Simulation summary

According to MS-PBEl, TiVB2 (Pm) (remark: doubtful: it includes the strain energy of another functional's geometry) has a mixing energy relative to VB and TiB in the Cmcm structure of 12.02 meV atom⁻¹.